Computed values

HSE gives LiCu3ZrTe4 in P-43m (+1.2% shear strain between [001] and [110]) a mean NN distance of 2.684 angstrom, a shortest center-to-vertex distance in the Li coordination polyhedron of 2.680 angstrom and a maximum distance from Li to its first-shell neighbors of 2.681 angstrom. HSE predicts that CdF2 in Pnma (+3% biaxial strain in the (010) plane, other dimensions held) has a mean NN distance of 2.319 angstrom, a shortest center-to-vertex distance in the F coordination polyhedron of 2.313 angstrom and a maximum distance from F to its first-shell neighbors of 2.390 angstrom. r2SCAN+rVV10 predicts that Sc2CdGeO5 in P3m1, no. 156 (same cell size and shape as Sc2ZnGeO5) has a mean NN distance of 2.167 angstrom and a ⟨d⟩ from the Cd site to its 6 NNs of 2.320 angstrom. r²SCAN gives ZnZr4In5 in P4/mmm, no. 123 (same cell size and shape as MgZr4In5) a mean NN distance of 3.119 angstrom and a ⟨d⟩ from the Zn site to its 12 NNs of 3.078 angstrom. r²SCAN gives ZrTiTa2N4 in Pmm2, no. 25 (+2% biaxial (001) strain at constant perpendicular cell length) a mean NN distance of 2.208 angstrom, a shortest center-to-vertex distance in the Ti coordination polyhedron of 2.235 angstrom and a maximum distance from Ti to its first-shell neighbors of 2.267 angstrom. GGA-PBEsol predicts that an atomically thin sheet of ZnIn2Se4 has a mean NN distance of 2.549 angstrom, a thickness t measured between outermost atomic centres of 9.985 angstrom, a unit-cell edge length a of 4.035 angstrom and an average distance from the Se site to the atoms in its nearest-neighbour shell of 2.580 angstrom. r²SCAN gives α-Ga4GeO8 in C2/m (+3% uniaxial strain along [010], other dimensions held) a mean NN distance of 1.870 angstrom, a shortest center-to-vertex distance in the O coordination polyhedron of 1.843 angstrom and a maximum distance from O to its first-shell neighbors of 2.081 angstrom. GGA-PBEsol predicts that Ta2AgO6 in P-1 (on the lattice of V2AgO6) has a mean NN distance of 1.869 angstrom and a ⟨d⟩ from the Ta site to its 5 NNs of 1.932 angstrom. GGA-PBEsol gives an atomically thin sheet of ZnBr2 a mean NN distance of 2.599 angstrom, a thickness t measured between outermost atomic centres of 2.948 angstrom, a unit-cell edge length a of 3.708 angstrom and a ⟨d⟩ from the Br site to its 3 NNs of 2.599 angstrom. HSE gives KInBr3 in R3, no. 146 (same cell size and shape as KInCl3) a mean NN distance of 2.786 angstrom and an average distance from the Br site to the atoms in its nearest-neighbour shell of 2.661 angstrom. r²SCAN gives TaGaO2 in R-3m, no. 166 (same cell size and shape as VGaO2) a mean NN distance of 1.961 angstrom and a ⟨d⟩ from the Ta site to its 6 NNs of 2.097 angstrom. r²SCAN gives Ti6ZnSn in P4/mmm, no. 123 (+1.5% biaxial (001) strain at constant perpendicular cell length) a mean NN distance of 2.875 angstrom, a shortest center-to-vertex distance in the Ti coordination polyhedron of 2.850 angstrom and a maximum distance from Ti to its first-shell neighbors of 3.016 angstrom. GGA-PBEsol gives RuPtCoAl3 in P4mm, no. 99 (+3% biaxial (001) strain at constant perpendicular cell length) a mean NN distance of 2.578 angstrom, a shortest center-to-vertex distance in the Co coordination polyhedron of 2.530 angstrom and a maximum distance from Co to its first-shell neighbors of 3.077 angstrom. r²SCAN gives CdGeO3 in R-3c, no. 167 (same cell size and shape as ZnGeO3) a mean NN distance of 1.909 angstrom and a ⟨d⟩ from the Cd site to its 3 NNs of 2.128 angstrom. r²SCAN gives Zn2GeAs3 in Cm, no. 8 (same cell size and shape as Zn2SnAs3) a mean NN distance of 2.487 angstrom and a ⟨d⟩ from the Ge site to its 4 NNs of 2.504 angstrom. r²SCAN gives ScAuIn5 in P4/mmm (-3% uniaxial strain along [001], other dimensions held) a mean NN distance of 2.905 angstrom, a shortest center-to-vertex distance in the Au coordination polyhedron of 2.829 angstrom and a maximum distance from Au to its first-shell neighbors of 2.829 angstrom. GGA-PBEsol gives HfAl2F8 in C2/m, no. 12 (remark: doubtful) a mean NN distance of 1.930 angstrom. GGA-PBEsol predicts that L21 GdAg2In (shear strain of +6.75% between the [110] and [001] directions) has a mean NN distance of 2.880 angstrom, a shortest center-to-vertex distance in the Gd coordination polyhedron of 2.948 angstrom and a maximum distance from Gd to its first-shell neighbors of 3.030 angstrom. GGA-PBEsol predicts that RuPt2AgCu4 in R-3m, no. 166 (+1.5% biaxial (11-20) strain at constant perpendicular cell length) has a mean NN distance of 2.577 angstrom, a shortest center-to-vertex distance in the Pt coordination polyhedron of 2.560 angstrom and a maximum distance from Pt to its first-shell neighbors of 3.053 angstrom. GGA-PBEsol predicts that VAu6Li in P4/mmm (on the lattice of VAu6Cu) has a mean NN distance of 2.840 angstrom and a ⟨d⟩ from the Li site to its 12 NNs of 2.848 angstrom. r2SCAN+D3(BJ) gives BiSb3As4Te4 in Cm, no. 8 (same cell size and shape as BiSb3As4Se4) a mean NN distance of 2.676 angstrom and a ⟨d⟩ from the Te site to its 4 NNs of 2.974 angstrom. HSE predicts that double perovskite Sr2AlNbO6 (+2.25% biaxial (111) strain at constant perpendicular cell length) has a mean NN distance of 2.117 angstrom, a shortest center-to-vertex distance in the O coordination polyhedron of 1.952 angstrom and a maximum distance from O to its first-shell neighbors of 1.992 angstrom. r²SCAN gives FeGe2 in I4/mcm (+1.5% uniaxial strain along [001], other dimensions held) a mean NN distance of 2.539 angstrom, a shortest center-to-vertex distance in the Fe coordination polyhedron of 2.491 angstrom and a maximum distance from Fe to its first-shell neighbors of 2.563 angstrom. r2SCAN+D3(BJ) gives TiNb3Se8 in P-3m1, no. 164 (same cell size and shape as TiNb3S8) a mean NN distance of 2.533 angstrom and a ⟨d⟩ from the Se site to its 3 NNs of 2.546 angstrom.